{"formula": "ordered Hf0.5Ti0.5Zn2", "sg": "F-43m, No. 216", "xc": "r²SCAN", "states at the Fermi level [per eV per atom]": 0.38}
{"formula": "Ga3Ge2La3Ni", "sg": "P-62m, No. 189", "xc": "r²SCAN", "states at the Fermi level [per eV per atom]": 0.49}
{"formula": "Zr7Bi4", "sg": "C2/m", "xc": "r²SCAN", "states at the Fermi level [per eV per atom]": 0.56}
{"formula": "Sc13Sn2", "sg": "P-1, No. 2", "xc": "r²SCAN", "states at the Fermi level [per eV per atom]": 1.05}
{"formula": "NiTe2Y3Zr3", "sg": "P-62m, No. 189", "xc": "r²SCAN", "states at the Fermi level [per eV per atom]": 0.66}
{"formula": "Al2Pd5Y", "sg": "I4/mmm, No. 139", "xc": "r²SCAN", "states at the Fermi level [per eV per atom]": 0.24}
{"formula": "MnNbTa2", "sg": "P4/mmm, No. 123", "xc": "r²SCAN", "states at the Fermi level [per eV per atom]": 0.65}
{"formula": "Rh3Ti2Zr3", "sg": "Immm, No. 71", "xc": "r²SCAN", "states at the Fermi level [per eV per atom]": 0.78}
{"formula": "CoScV", "sg": "Imma, No. 74", "xc": "r²SCAN", "states at the Fermi level [per eV per atom]": 0.77}
{"formula": "NTi4", "sg": "Cmmm, No. 65", "xc": "r²SCAN", "states at the Fermi level [per eV per atom]": 0.51}
{"formula": "FeGe2MnSc2", "sg": "Ibam, No. 72", "xc": "r²SCAN", "states at the Fermi level [per eV per atom]": 0.34}
{"formula": "AsFSrTi", "sg": "P4/nmm, No. 129", "xc": "r²SCAN", "states at the Fermi level [per eV per atom]": 0.21}
{"formula": "ordered Hf0.5Zr1.5Co", "sg": "Fmm2, No. 42", "xc": "r²SCAN", "states at the Fermi level [per eV per atom]": 0.79}
{"formula": "RhSr4", "sg": "Cmmm, No. 65", "xc": "r2SCAN+rVV10", "states at the Fermi level [per eV per atom]": 0.62}
{"formula": "BaSrPt8B2", "sg": "P6/mmm", "xc": "r²SCAN", "states at the Fermi level [per eV per atom]": 0.43}
{"formula": "Ag2In", "sg": "I4/mmm, No. 139", "xc": "r²SCAN", "states at the Fermi level [per eV per atom]": 0.26}
{"formula": "CrCuNaTe3", "sg": "P21/m, No. 11", "xc": "r2SCAN+rVV10", "states at the Fermi level [per eV per atom]": 0.28}
{"formula": "In4La3Si", "sg": "I4/mcm, No. 140", "xc": "r²SCAN", "states at the Fermi level [per eV per atom]": 0.70}
{"formula": "Zr4RuCu", "sg": "Cmmm", "xc": "r²SCAN", "states at the Fermi level [per eV per atom]": 0.57}
{"formula": "LaHfSn3", "sg": "P63/mmc", "xc": "r²SCAN", "states at the Fermi level [per eV per atom]": 0.25}
{"formula": "Cr4CuSe8Sn", "sg": "F-43m, No. 216", "xc": "r²SCAN", "states at the Fermi level [per eV per atom]": 0.28}
{"formula": "AlNiTiZn", "sg": "F-43m, No. 216", "xc": "r²SCAN", "states at the Fermi level [per eV per atom]": 0.46}
{"formula": "Cu2NiRh", "sg": "P4mm, No. 99", "xc": "r²SCAN", "states at the Fermi level [per eV per atom]": 0.59}
{"formula": "Ag5Pt5Sr2", "sg": "Pmmm, No. 47", "xc": "r²SCAN", "states at the Fermi level [per eV per atom]": 0.31}